Relaxed structures from a DFT study of a vacancy of As next to interstitial H in GaAs (F-43m)

They can include metastable forms and reference structures, such as a clean host or a free molecule. Learned potentials proposed many of the starting structures, and made any amorphous part.

A periodic cell (As107Ga108H, charge +1, net moment 1 μB), relaxed in HSE06:
216
Lattice="0 0 -17.0037 17.0042 0 0 0 -17.0043 0" pbc="T T T"
Ga 8.492 -14.177 -17
Ga 14.155 -14.163 -16.999
Ga 16.987 -11.313 -16.997
Ga 5.68 -5.675 -16.998
Ga 2.871 -2.857 -16.976
Ga 8.503 -2.833 -16.999
Ga 2.645 -13.94 -16.809
As 1.431 -15.625 -15.583
As 7.081 -15.611 -15.598
As 12.749 -15.588 -15.588
As 9.915 -12.758 -15.593
As 15.59 -12.755 -15.591
As 4.309 -12.735 -15.567
As 1.422 -9.916 -15.59
As 7.091 -9.917 -15.589
As 12.752 -9.922 -15.591
As 4.254 -7.085 -15.586
As 9.926 -7.086 -15.589
As 15.588 -7.085 -15.59
As 1.418 -4.254 -15.587
As 7.094 -4.257 -15.583
As 12.758 -4.25 -15.589
As 4.275 -1.435 -15.571
As 9.924 -1.42 -15.586
As 15.594 -1.416 -15.589
Ga 5.699 -14.208 -14.153
Ga 11.331 -14.172 -14.172
Ga 17.002 -14.161 -14.162
Ga 2.83 -11.321 -14.155
Ga 8.508 -11.339 -14.173
Ga 14.168 -11.334 -14.17
Ga -0.002 -8.499 -14.169
Ga 5.675 -8.5 -14.173
Ga 11.34 -8.504 -14.171
Ga 2.84 -5.669 -14.168
Ga 8.511 -5.673 -14.168
Ga 14.172 -5.668 -14.171
Ga 0.005 -2.836 -14.17
Ga 5.684 -2.85 -14.156
Ga 11.341 -2.836 -14.17
Ga 8.503 -0.007 -14.173
Ga 14.169 0 -14.175
Ga 2.872 -0.03 -14.149
As 9.918 -15.591 -12.757
As 15.59 -15.591 -12.757
As 1.423 -12.754 -12.752
As 7.091 -12.754 -12.755
As 12.751 -12.755 -12.759
As 4.261 -9.915 -12.751
As 9.921 -9.92 -12.756
As 15.587 -9.918 -12.757
As 1.418 -7.084 -12.756
As 7.09 -7.087 -12.753
As 12.755 -7.085 -12.755
As 9.925 -4.252 -12.753
As 15.589 -4.25 -12.756
As 1.418 -1.419 -12.751
As 12.758 -1.417 -12.756
As 4.257 -15.591 -12.741
As 4.255 -4.256 -12.749
As 7.094 -1.422 -12.749
Ga 2.839 -14.171 -11.331
Ga 8.509 -14.173 -11.337
Ga 14.168 -14.167 -11.341
Ga 5.675 -11.339 -11.335
Ga 11.338 -11.336 -11.338
Ga 17.001 -11.332 -11.338
Ga 2.834 -8.498 -11.337
Ga 8.506 -8.504 -11.336
Ga 14.17 -8.501 -11.337
Ga 0 -5.668 -11.338
Ga 5.674 -5.67 -11.336
Ga 11.339 -5.67 -11.336
Ga 2.84 -2.838 -11.336
Ga 8.511 -2.837 -11.333
Ga 14.172 -2.835 -11.337
Ga 0.002 -0.001 -11.335
Ga 5.68 -0.008 -11.33
Ga 11.338 0 -11.341
As 1.417 -15.587 -9.922
As 7.091 -15.588 -9.92
As 12.752 -15.586 -9.922
As 4.254 -12.751 -9.921
As 9.922 -12.754 -9.921
As 15.584 -12.751 -9.925
As 1.416 -9.916 -9.925
As 7.088 -9.92 -9.92
As 12.753 -9.918 -9.922
As 4.255 -7.083 -9.923
As 9.921 -7.086 -9.92
As 15.588 -7.084 -9.922
As 7.09 -4.253 -9.919
As 12.755 -4.25 -9.921
As 1.418 -4.25 -9.922
As 4.254 -1.42 -9.92
As 9.926 -1.417 -9.92
As 15.588 -1.416 -9.92
Ga 5.677 -14.166 -8.509
Ga 11.333 -14.172 -8.499
Ga 17.001 -14.168 -8.513
Ga 2.837 -11.328 -8.511
Ga 8.506 -11.338 -8.503
Ga 14.168 -11.335 -8.505
Ga -0.001 -8.5 -8.506
Ga 5.672 -8.498 -8.508
Ga 11.337 -8.502 -8.504
Ga 2.834 -5.669 -8.508
Ga 8.506 -5.669 -8.502
Ga 14.17 -5.669 -8.505
Ga -0.002 -2.837 -8.506
Ga 5.675 -2.833 -8.506
Ga 11.34 -2.835 -8.502
Ga 2.838 -0.001 -8.511
Ga 8.51 0 -8.504
Ga 14.165 -0.002 -8.507
As 4.254 -15.585 -7.098
As 9.91 -15.585 -7.078
As 15.581 -15.579 -7.094
As 7.087 -12.754 -7.085
As 12.751 -12.752 -7.087
As 1.409 -12.744 -7.101
As 4.25 -9.91 -7.096
As 9.92 -9.919 -7.087
As 15.584 -9.916 -7.09
As 1.416 -7.081 -7.09
As 7.088 -7.086 -7.086
As 12.753 -7.084 -7.088
As 4.261 -4.255 -7.091
As 9.921 -4.25 -7.086
As 15.587 -4.249 -7.088
As 1.422 -1.416 -7.09
As 7.091 -1.417 -7.088
As 12.752 -1.414 -7.084
Ga 5.694 -16.976 -5.688
Ga 14.163 -14.17 -5.67
Ga 2.855 -14.139 -5.706
Ga 0 -11.33 -5.676
Ga 5.678 -11.32 -5.686
Ga 11.332 -11.338 -5.668
Ga 2.837 -8.495 -5.678
Ga 8.506 -8.503 -5.668
Ga 14.168 -8.501 -5.671
Ga 5.675 -5.67 -5.667
Ga 11.338 -5.668 -5.67
Ga 17.001 -5.668 -5.674
Ga 2.83 -2.85 -5.685
Ga 8.508 -2.833 -5.667
Ga 14.168 -2.836 -5.672
Ga 11.33 0 -5.669
Ga 16.987 -0.009 -5.693
Ga 8.486 -14.172 -5.65
As 12.747 -15.586 -4.254
As 1.405 -15.538 -4.283
As 4.244 -12.731 -4.275
As 15.585 -12.747 -4.259
As 1.409 -9.905 -4.262
As 7.087 -9.921 -4.252
As 12.751 -9.919 -4.254
As 4.254 -7.085 -4.255
As 9.922 -7.085 -4.252
As 15.584 -7.08 -4.255
As 1.423 -4.254 -4.252
As 7.091 -4.251 -4.252
As 12.752 -4.247 -4.252
As 4.309 -1.439 -4.271
As 15.59 -1.414 -4.251
As 7.051 -15.58 -4.213
As 9.915 -12.757 -4.249
As 9.915 -1.413 -4.248
Ga 2.646 -0.196 -3.066
Ga 2.855 -11.299 -2.867
Ga 5.547 -14.205 -2.8
Ga 11.329 -14.175 -2.832
Ga 16.967 -14.176 -2.83
Ga 8.486 -11.356 -2.835
Ga 14.163 -11.336 -2.836
Ga 5.677 -8.496 -2.84
Ga 11.333 -8.507 -2.834
Ga 17.001 -8.493 -2.839
Ga 2.839 -5.675 -2.835
Ga 8.509 -5.669 -2.833
Ga 14.168 -5.665 -2.839
Ga 5.699 -2.853 -2.798
Ga 11.331 -2.834 -2.834
Ga 17.002 -2.844 -2.845
Ga 8.492 -0.006 -2.829
Ga 14.155 -0.007 -2.843
As 1.404 -12.723 -1.468
As 9.911 -15.589 -1.417
As 15.564 -15.586 -1.42
As 7.052 -12.793 -1.426
As 12.747 -12.752 -1.421
As 4.254 -9.908 -1.421
As 9.91 -9.928 -1.421
As 15.581 -9.912 -1.427
As 1.417 -7.084 -1.419
As 7.091 -7.086 -1.419
As 12.752 -7.084 -1.42
As 4.257 -4.264 -1.415
As 9.918 -4.249 -1.415
As 15.59 -4.249 -1.415
As 1.431 -1.423 -1.381
As 7.081 -1.408 -1.395
As 12.749 -1.418 -1.418
H 4.674 -16.09 -0.918
Ga 5.626 -16.994 -0.013
Ga 16.978 -16.991 -0.015
Ga 5.694 -11.318 -0.03
Ga 11.33 -11.337 -0.002
Ga 2.838 -8.495 -0.001
Ga 8.51 -8.501 -0.002
Ga 14.165 -8.499 0
Ga 0.002 -5.671 0
Ga 11.338 -5.665 -0.002
Ga 14.169 -2.831 -0.002
Ga 11.331 0 -0.002

A periodic cell (As107Ga108H), relaxed in HSE06:
216
Lattice="0 0 -17.0037 17.0042 0 0 0 -17.0043 0" pbc="T T T"
Ga 2.857 -14.176 -16.986
Ga 8.498 -14.186 -16.988
Ga 14.157 -14.177 -16.995
Ga 0.006 -11.341 -17
Ga 5.679 -11.345 -16.981
Ga 11.321 -11.344 -16.983
Ga 8.494 -8.531 -16.971
Ga 14.168 -8.508 -17.001
Ga 5.674 -5.668 -17.002
Ga 8.499 -2.832 -16.997
Ga 5.676 -0.003 -16.996
Ga 11.327 -0.005 -16.996
As 1.394 -15.59 -15.614
As 7.083 -15.594 -15.565
As 12.74 -15.595 -15.573
As 4.283 -12.772 -15.556
As 9.91 -12.775 -15.561
As 15.581 -12.754 -15.59
As 1.426 -9.927 -15.584
As 12.746 -9.923 -15.582
As 4.265 -7.102 -15.588
As 9.911 -7.089 -15.581
As 15.589 -7.093 -15.588
As 1.424 -4.263 -15.599
As 12.749 -4.261 -15.596
As 7.077 -4.239 -15.574
As 4.246 -1.426 -15.597
As 9.91 -1.417 -15.573
As 15.593 -1.428 -15.614
As 7.109 -9.988 -15.521
Ga 16.998 -14.174 -14.178
Ga 2.85 -11.346 -14.17
Ga 14.165 -11.342 -14.168
Ga 0.004 -8.511 -14.171
Ga 5.682 -8.525 -14.165
Ga 11.317 -8.52 -14.164
Ga 2.842 -5.683 -14.18
Ga 8.499 -5.663 -14.165
Ga 14.159 -5.685 -14.175
Ga 16.993 -2.855 -14.189
Ga 11.339 -2.841 -14.175
Ga 2.786 -0.024 -14.214
Ga 14.188 -0.009 -14.191
Ga 5.696 -14.182 -14.1
Ga 11.318 -14.184 -14.134
Ga 5.664 -2.813 -14.147
Ga 8.496 -0.006 -14.137
Ga 8.481 -11.471 -14.044
As 4.177 -15.612 -12.813
As 15.584 -15.59 -12.761
As 1.406 -12.748 -12.763
As 15.58 -9.918 -12.754
As 1.433 -7.106 -12.755
As 7.087 -7.089 -12.752
As 12.736 -7.093 -12.753
As 4.246 -4.261 -12.76
As 15.592 -4.279 -12.763
As 9.909 -4.237 -12.751
As 1.394 -1.437 -12.772
As 12.799 -1.447 -12.781
As 9.919 -15.62 -12.703
As 12.756 -12.762 -12.747
As 4.283 -9.956 -12.741
As 9.908 -9.949 -12.737
As 7.043 -1.37 -12.707
As 7.177 -12.995 -12.525
Ga 2.793 -14.211 -11.372
Ga 5.738 -11.392 -11.356
Ga 2.795 -2.87 -11.358
Ga 11.388 -0.045 -11.375
Ga 16.989 -0.017 -11.351
Ga 5.537 -16.974 -11.326
Ga 14.17 -14.181 -11.329
Ga 11.337 -11.355 -11.329
Ga 16.998 -11.336 -11.341
Ga 2.862 -8.52 -11.338
Ga 8.505 -8.507 -11.333
Ga 14.157 -8.508 -11.335
Ga 0 -5.698 -11.343
Ga 5.676 -5.662 -11.337
Ga 11.327 -5.661 -11.338
Ga 14.187 -2.858 -11.342
Ga 8.497 -2.8 -11.338
Ga 8.577 -14.596 -10.865
H 6.223 -15.944 -10.349
As 4.209 -12.745 -9.972
As 1.387 -15.594 -9.926
As 12.75 -15.587 -9.917
As 9.954 -12.776 -9.883
As 15.587 -12.75 -9.921
As 1.412 -9.912 -9.928
As 7.089 -9.928 -9.918
As 12.749 -9.925 -9.911
As 4.262 -7.085 -9.922
As 9.916 -7.083 -9.92
As 15.576 -7.091 -9.919
As 1.399 -4.273 -9.922
As 7.084 -4.23 -9.926
As 12.742 -4.241 -9.924
As 4.191 -1.459 -9.947
As 9.923 -1.373 -9.945
As 15.584 -1.426 -9.921
Ga 8.579 -16.548 -8.906
Ga 14.171 -17 -8.51
Ga 16.992 -14.17 -8.501
Ga 2.81 -11.322 -8.495
Ga 8.537 -11.327 -8.524
Ga 14.195 -11.314 -8.498
Ga 0.011 -8.483 -8.5
Ga 5.678 -8.5 -8.505
Ga 11.335 -8.498 -8.501
Ga 2.858 -5.65 -8.508
Ga 8.498 -5.654 -8.515
Ga 14.159 -5.663 -8.507
Ga 5.697 -2.764 -8.517
Ga 11.322 -2.804 -8.515
Ga 16.999 -2.843 -8.505
Ga 2.794 -0.034 -8.542
Ga 11.405 -14.122 -8.449
Ga 5.415 -13.953 -8.285
As 7.172 -1.193 -7.32
As 4.213 -15.64 -7.076
As 9.962 -15.557 -7.098
As 15.587 -15.589 -7.081
As 1.406 -12.751 -7.083
As 7.129 -12.753 -7.081
As 12.814 -12.719 -7.051
As 4.255 -9.92 -7.091
As 9.925 -9.917 -7.076
As 15.604 -9.897 -7.078
As 1.439 -7.07 -7.089
As 7.089 -7.078 -7.09
As 12.744 -7.076 -7.084
As 15.583 -4.255 -7.086
As 4.285 -4.217 -7.105
As 9.91 -4.227 -7.105
As 1.408 -1.426 -7.08
As 12.758 -1.414 -7.092
Ga 8.482 -2.71 -5.799
Ga 11.343 -17 -5.679
Ga 2.811 -14.162 -5.654
Ga 8.541 -14.197 -5.657
Ga 0.001 -11.325 -5.656
Ga 5.663 -11.328 -5.658
Ga 11.35 -11.329 -5.659
Ga 2.843 -8.495 -5.667
Ga 8.504 -8.494 -5.671
Ga 14.168 -8.49 -5.665
Ga 0.007 -5.666 -5.672
Ga 5.679 -5.646 -5.677
Ga 11.321 -5.65 -5.675
Ga 2.851 -2.834 -5.677
Ga 14.167 -2.835 -5.672
Ga 5.738 -0.019 -5.718
Ga 16.998 -0.006 -5.667
Ga 14.195 -14.168 -5.645
As 7.091 -15.587 -4.256
As 12.753 -15.582 -4.253
As 4.256 -12.76 -4.25
As 4.267 -7.076 -4.258
As 9.916 -7.076 -4.252
As 15.593 -7.081 -4.252
As 1.428 -4.249 -4.259
As 7.108 -4.187 -4.318
As 12.747 -4.248 -4.254
As 4.284 -1.406 -4.287
As 9.91 -1.404 -4.278
As 1.414 -15.596 -4.244
As 9.925 -12.745 -4.248
As 15.602 -12.747 -4.23
As 1.43 -9.914 -4.246
As 7.093 -9.918 -4.249
As 12.756 -9.909 -4.24
As 15.581 -1.42 -4.25
Ga 8.494 -5.638 -2.861
Ga 5.682 -2.831 -2.855
Ga 2.863 -0.003 -2.85
Ga 0.01 -14.168 -2.815
Ga 5.679 -14.175 -2.83
Ga 11.335 -14.172 -2.829
Ga 2.843 -11.335 -2.826
Ga 8.505 -11.341 -2.825
Ga 14.167 -11.335 -2.821
Ga 0.002 -8.502 -2.832
Ga 5.672 -8.497 -2.828
Ga 11.33 -8.496 -2.827
Ga 2.84 -5.671 -2.84
Ga 14.168 -5.667 -2.838
Ga 0.005 -2.837 -2.843
Ga 11.318 -2.831 -2.849
Ga 8.507 -0.001 -2.837
Ga 14.159 -0.001 -2.837
As 4.262 -15.591 -1.416
As 9.917 -15.589 -1.414
As 15.574 -15.589 -1.422
As 1.437 -12.756 -1.403
As 7.09 -12.758 -1.408
As 12.743 -12.753 -1.407
As 4.267 -9.926 -1.408
As 9.916 -9.921 -1.407
As 15.592 -9.92 -1.412
As 1.424 -7.088 -1.42
As 7.098 -7.084 -1.414
As 12.754 -7.085 -1.416
As 4.266 -4.254 -1.434
As 15.59 -4.253 -1.425
As 9.912 -4.247 -1.42
As 1.434 -1.42 -1.438
As 7.088 -1.417 -1.42
As 12.737 -1.418 -1.423
Ga 2.84 -8.509 -0.001
Ga 0 -5.675 -0.006
Ga 11.327 -5.675 -0.005
Ga 2.843 -2.846 -0.015
Ga 14.16 -2.841 -0.014
Ga -0.001 -0.008 -0.031

A periodic cell (As107Ga108H, charge -1, net moment 1 μB), relaxed in HSE06:
216
Lattice="0 0 -17.0037 17.0042 0 0 0 -17.0043 0" pbc="T T T"
Ga 8.546 -2.87 -16.993
Ga 5.777 -0.02 -16.993
Ga 16.974 -0.041 -16.971
As 4.185 -12.988 -15.827
As 1.437 -15.609 -15.651
As 7.154 -15.618 -15.552
As 12.758 -15.592 -15.589
As 9.925 -12.756 -15.593
As 15.595 -12.765 -15.602
As 1.435 -9.951 -15.611
As 7.058 -9.957 -15.61
As 12.763 -9.924 -15.595
As 4.253 -7.094 -15.598
As 9.909 -7.109 -15.593
As 15.606 -7.097 -15.595
As 7.096 -4.264 -15.586
As 12.753 -4.278 -15.585
As 1.427 -4.244 -15.594
As 4.288 -1.408 -15.605
As 9.946 -1.436 -15.576
As 15.551 -1.443 -15.569
Ga 2.865 -11.477 -14.31
Ga 0.029 -14.193 -14.213
Ga 5.649 -14.192 -14.249
Ga 11.34 -14.175 -14.175
Ga 8.492 -11.348 -14.184
Ga 14.181 -11.347 -14.183
Ga 0.024 -8.525 -14.185
Ga 5.663 -8.529 -14.185
Ga 11.337 -8.515 -14.177
Ga 2.843 -5.668 -14.182
Ga 8.5 -5.687 -14.169
Ga 14.185 -5.685 -14.172
Ga 11.35 -2.853 -14.159
Ga 0.002 -2.841 -14.171
Ga 5.677 -2.833 -14.179
Ga 2.84 -0.006 -14.207
Ga 14.159 -0.008 -14.159
Ga 8.546 -0.019 -14.143
As 4.257 -15.597 -12.78
As 15.604 -15.595 -12.773
As 1.434 -12.777 -12.788
As 7.059 -12.774 -12.793
As 12.761 -12.758 -12.761
As 4.234 -9.99 -12.827
As 9.914 -9.93 -12.764
As 15.597 -9.926 -12.767
As 1.427 -7.092 -12.767
As 7.076 -7.104 -12.758
As 12.755 -7.095 -12.759
As 4.259 -4.252 -12.761
As 15.595 -4.262 -12.751
As 1.427 -1.419 -12.769
As 9.943 -15.593 -12.736
As 9.916 -4.264 -12.749
As 7.096 -1.427 -12.749
As 12.753 -1.428 -12.734
Ga 2.846 -14.185 -11.355
Ga 8.484 -14.178 -11.359
Ga 14.184 -14.177 -11.351
Ga 0.021 -11.347 -11.365
Ga 5.664 -11.35 -11.364
Ga 2.846 -8.533 -11.376
Ga 11.334 -11.344 -11.347
Ga 8.501 -8.513 -11.342
Ga 14.177 -8.51 -11.346
Ga 0.014 -5.675 -11.337
Ga 5.668 -5.673 -11.34
Ga 11.341 -5.676 -11.337
Ga 2.843 -2.831 -11.344
Ga 8.5 -2.844 -11.326
Ga 14.185 -2.84 -11.328
Ga 0.014 -0.004 -11.346
Ga 5.667 -0.003 -11.347
Ga 11.342 -0.008 -11.314
As 1.426 -15.59 -9.925
As 7.079 -15.59 -9.923
As 12.768 -15.589 -9.918
As 4.253 -12.76 -9.931
As 9.905 -12.758 -9.939
As 15.599 -12.755 -9.939
As 1.423 -9.922 -9.939
As 7.075 -9.928 -9.933
As 12.752 -9.922 -9.931
As 4.243 -7.084 -9.929
As 9.916 -7.09 -9.923
As 15.59 -7.086 -9.927
As 7.076 -4.254 -9.909
As 12.755 -4.254 -9.918
As 1.427 -4.246 -9.921
As 4.253 -1.415 -9.919
As 9.909 -1.42 -9.904
As 15.606 -1.418 -9.915
Ga 2.846 -16.994 -8.492
Ga 0.006 -14.17 -8.513
Ga 5.662 -14.176 -8.498
Ga 11.325 -14.174 -8.518
Ga 2.839 -11.335 -8.516
Ga 8.493 -11.343 -8.51
Ga 14.176 -11.338 -8.52
Ga 0.011 -8.498 -8.516
Ga 5.665 -8.497 -8.516
Ga 11.336 -8.505 -8.508
Ga 8.501 -5.671 -8.5
Ga 14.177 -5.667 -8.503
Ga 2.846 -5.637 -8.48
Ga 0.024 -2.828 -8.488
Ga 5.663 -2.827 -8.484
Ga 11.337 -2.835 -8.498
Ga 8.483 -0.001 -8.486
Ga 14.187 0.001 -8.5
As 4.253 -15.582 -7.066
As 9.914 -15.587 -7.086
As 15.597 -15.582 -7.084
As 7.085 -12.759 -7.085
As 1.414 -12.742 -7.102
As 12.742 -12.749 -7.11
As 4.252 -9.912 -7.101
As 9.91 -9.918 -7.095
As 15.586 -9.909 -7.104
As 1.423 -7.074 -7.091
As 7.075 -7.08 -7.085
As 12.752 -7.082 -7.091
As 9.914 -4.249 -7.083
As 15.597 -4.246 -7.087
As 1.435 -1.401 -7.062
As 7.058 -1.403 -7.056
As 12.762 -1.417 -7.089
As 4.234 -4.186 -7.023
Ga 0.015 -16.991 -5.652
Ga 8.492 -14.178 -5.65
Ga 14.152 -14.168 -5.692
Ga 2.823 -14.147 -5.667
Ga 5.663 -11.336 -5.677
Ga 11.333 -11.333 -5.68
Ga 16.999 -11.327 -5.685
Ga 2.839 -8.496 -5.678
Ga 8.494 -8.502 -5.67
Ga 14.176 -8.493 -5.675
Ga 11.334 -5.666 -5.669
Ga 0.021 -5.648 -5.666
Ga 5.664 -5.649 -5.663
Ga 8.492 -2.829 -5.665
Ga 14.181 -2.829 -5.666
Ga 11.338 -0.003 -5.674
Ga 5.647 -16.995 -5.598
Ga 2.865 -2.703 -5.536
As 12.755 -15.59 -4.259
As 4.257 -12.752 -4.261
As 9.926 -12.754 -4.259
As 15.54 -12.723 -4.29
As 1.414 -9.911 -4.271
As 7.085 -9.928 -4.254
As 12.742 -9.903 -4.264
As 4.253 -7.082 -4.253
As 9.905 -7.074 -4.255
As 15.599 -7.074 -4.259
As 12.761 -4.252 -4.255
As 9.924 -1.42 -4.256
As 7.073 -15.575 -4.212
As 1.405 -15.546 -4.243
As 1.434 -4.225 -4.237
As 7.059 -4.22 -4.239
As 15.595 -1.41 -4.248
As 4.185 -1.186 -4.025
Ga 16.958 -14.125 -2.888
Ga 2.823 -11.346 -2.866
Ga 14.176 -16.998 -2.831
Ga 11.339 -14.174 -2.839
Ga 8.493 -11.362 -2.836
Ga 14.152 -11.321 -2.845
Ga 0.006 -8.5 -2.843
Ga 5.662 -8.514 -2.837
Ga 11.325 -8.495 -2.84
Ga 2.846 -5.658 -2.828
Ga 8.484 -5.654 -2.835
Ga 14.184 -5.661 -2.836
Ga 0.029 -2.8 -2.821
Ga 5.648 -2.764 -2.822
Ga 11.34 -2.838 -2.838
Ga 8.507 -0.007 -2.832
Ga 5.535 -14.265 -2.747
Ga 2.811 -16.52 -2.432
As 1.406 -12.77 -1.467
As 9.931 -15.594 -1.419
As 15.601 -15.588 -1.425
As 7.074 -12.8 -1.438
As 12.755 -12.754 -1.424
As 4.253 -9.947 -1.431
As 9.915 -9.927 -1.426
As 15.597 -9.929 -1.431
As 1.426 -7.088 -1.423
As 7.079 -7.09 -1.423
As 12.768 -7.095 -1.424
As 9.943 -4.277 -1.421
As 4.257 -4.233 -1.416
As 15.603 -4.24 -1.418
As 7.154 -1.46 -1.395
As 1.437 -1.362 -1.404
As 12.758 -1.423 -1.422
H 5.041 -16.041 -0.971
Ga 2.813 -14.58 -0.494
Ga 8.507 -14.181 -0.001
Ga 14.176 -14.182 -0.016
Ga 0.015 -11.361 -0.022
Ga 5.647 -11.415 -0.018
Ga 11.338 -11.339 -0.006
Ga 2.846 -8.521 -0.019
Ga 8.483 -8.526 -0.008
Ga 14.187 -8.513 -0.01
Ga 0.014 -5.667 -0.005
Ga 5.667 -5.666 -0.006
Ga 11.342 -5.699 -0.001
Ga 14.159 -2.854 -0.001
Ga 2.84 -2.806 -0.003
Ga 11.344 -0.009 0
